| Crystal | Space group | System | Theory | Remark | Result |
|---|---|---|---|---|---|
| MnO2 | P42nm | -0.5% [110] uniaxial strain | PET-OMat-S (machine-learned potential) | - | strain energy Es 0.249 meV per atom; uniaxial normal stress (compression negative) -1.743 GPa |
| BiSb3Te6 | Cm | (100) plane strained biaxially by -2.4% | PBE+D3(BJ) | - | strain energy Es 8.199 meV per atom; average of the two in-plane principal stresses (tension taken as positive) -1.703 GPa |
| HfTiO4 | Cm | -1% uniaxial strain along [010] | GGA-PBE | - | strain energy Es 0.815 meV per atom; uniaxial normal stress (compression negative) -1.841 GPa |
| Heusler Rh2CuSn | Fm-3m | ε_biax = +3.6% in the (001) plane, all other strains zero | MACE-MPA-0 (machine-learned potential) | - | strain energy Es 36.91 meV per atom; average of the two in-plane principal stresses (tension taken as positive) 9.873 GPa |
| Ba2BiTaO6 | Pmm2 | +4.5% biaxial strain in the (001) plane | PET-OMAD-S (machine-learned potential) | doubtful: it relaxed to a cell whose proportions differ from the given one's by over 8% | strain energy Es 7.842 meV per atom; average of the two in-plane principal stresses (tension taken as positive) 0.364 GPa |
| BaSrHfTiO6 | P4/nmm | (001) plane strained biaxially by -1.5% | r2SCAN meta-GGA | - | strain energy Es 7.526 meV per atom; average of the two in-plane principal stresses (tension taken as positive) -6.216 GPa |
| FeTi2S4 | C2/m | +3% biaxial strain in the (001) plane, other dimensions held | SevenNet-0 (machine-learned potential) | - | strain energy Es 4.586 meV per atom; average of the two in-plane principal stresses (tension taken as positive) 1.325 GPa |
| Cd3TeO6 | P21/c | (001) plane strained biaxially by -1% | PET-MAD-S 1.6 (machine-learned potential) | - | strain energy Es 1.781 meV per atom; average of the two in-plane principal stresses (tension taken as positive) -2.253 GPa |
| InAlN2 | P3m1 | -1.5% uniaxial strain along [0001] | GGA-PBEsol | - | strain energy Es 2.211 meV per atom; uniaxial normal stress (compression negative) -3.488 GPa |
| graphite (C) | P63/mmc | +1.12% shear deformation between [1-100] and [11-20] | r2SCAN+rVV10 | - | strain energy Es 1.563 meV per atom; shearing stress (τ) 5.122 GPa |
| ordered In0.5Ga0.5N | P-4m2 | +3.6% shear deformation between [110] and [001] | GGA-PBE | - | strain energy Es 5.578 meV per atom; shearing stress (τ) 3.565 GPa |
| 51R-SiC | R3m | +1.5% biaxial strain in the (0001) plane | MACE-MPA-0 (machine-learned potential) | - | strain energy Es 8.358 meV per atom; average of the two in-plane principal stresses (tension taken as positive) 8.259 GPa |
| GeScSbSe2Te2 | I-4m2 | +2.4% [001] uniaxial strain | r2SCAN meta-GGA | - | strain energy Es 5.684 meV per atom; uniaxial normal stress (compression negative) 2.630 GPa |
| MoMn5Ir2 | Amm2 | -1.6% biaxial strain in the (010) plane | MACE-MPA-0 (machine-learned potential) | - | strain energy Es 5.599 meV per atom; average of the two in-plane principal stresses (tension taken as positive) -4.595 GPa |
| B1 MgTe | - | +2% [111] uniaxial strain | r2SCAN+D3(BJ)+SOC | - | strain energy Es 2.723 meV per atom; uniaxial normal stress (compression negative) 1.700 GPa |
| Cd4SSe2Te | Pm | (001) plane strained biaxially by -2% | PET-MAD-S 1.6 (machine-learned potential) | - | strain energy Es 4.787 meV per atom; average of the two in-plane principal stresses (tension taken as positive) -1.304 GPa |
| InGaSSe | P-6m2 | -1% [0001] uniaxial strain | DFT-LDA | - | strain energy Es 0.420 meV per atom; uniaxial normal stress (compression negative) -0.404 GPa |
| GeSi2N4 | Cc | +1.6% [100] uniaxial strain | GGA-PBE | - | strain energy Es 1.720 meV per atom; uniaxial normal stress (compression negative) 3.435 GPa |
| CoNiAl2 | P4/mmm | +1% biaxial strain in the (001) plane | EAM (force field) | - | strain energy Es 1.668 meV per atom; average of the two in-plane principal stresses (tension taken as positive) 2.311 GPa |
| Co4NiSi10 | R-3m | (10-10) plane strained biaxially by -1.5% | PET-OMat-S (machine-learned potential) | - | strain energy Es 5.233 meV per atom; average of the two in-plane principal stresses (tension taken as positive) -4.344 GPa |
| LaLuF6 | P2/m | +1.6% uniaxial strain along [010] | GGA-PBE | - | strain energy Es 0.943 meV per atom; uniaxial normal stress (compression negative) 1.572 GPa |
| hexagonal BaTiO3 | P63/mmc | +2% uniaxial strain along [1-100] | rigid-ion Morse (force field) | - | strain energy Es 3.124 meV per atom; uniaxial normal stress (compression negative) 3.675 GPa |
| Sn2GeSi | P3m1 | +3% uniaxial strain along [0001], other dimensions held | DFT-LDA | doubtful | strain energy Es 8.866 meV per atom |
| BaSrBi | Imm2 | (100) plane strained biaxially by -3.6% | GGA-PBE | - | strain energy Es 23.89 meV per atom; average of the two in-plane principal stresses (tension taken as positive) -2.505 GPa |
| TiSiO4 | P2 | +3% uniaxial strain along [001] | GGA-PBEsol | - | strain energy Es 1.929 meV per atom; uniaxial normal stress (compression negative) 1.420 GPa |
| beta-tridymite SiO2 | P63/mmc | +2% biaxial strain in the (0001) plane | non-SCC DFTB (tight binding) | - | strain energy Es 11.80 meV per atom; average of the two in-plane principal stresses (tension taken as positive) 5.754 GPa |
| Cs2PbCdCl6 | P4/mmm | ε_biax = +1% in the (001) plane, all other strains zero | PET-MAD-S 1.6+D3(BJ) (machine-learned potential) | - | strain energy Es 1.352 meV per atom; average of the two in-plane principal stresses (tension taken as positive) 0.648 GPa |
| MnFeCoNi5 | Pmm2 | (001) plane strained biaxially by +1.2% | PET-OMat-S (machine-learned potential) | - | strain energy Es 1.894 meV per atom; average of the two in-plane principal stresses (tension taken as positive) 2.227 GPa |
| Ge3SiO8 | R-3 | -3% biaxial strain in the (10-10) plane | GGA-PBEsol | - | strain energy Es 29.72 meV per atom; average of the two in-plane principal stresses (tension taken as positive) -19.80 GPa |
| CoNi3Si8 | R-3m | +2% axial strain along [100] at fixed cross-section | GFN1-xTB (tight binding) | - | strain energy Es 1.437 meV per atom; uniaxial normal stress (compression negative) 1.419 GPa |
| TiSiC2 | P3m1 | (0001) plane strained biaxially by +1.5% | GGA-PBEsol | - | strain energy Es 5.978 meV per atom; average of the two in-plane principal stresses (tension taken as positive) 5.452 GPa |
| Ta2NiSe5 | - | sheet, both in-plane lattice constants changed by +3% | MACE-MPA-0 (machine-learned potential) | - | strain energy Es 15.00 meV per atom; avg. in-plane σ2D (tension > 0) 2.256 N/m |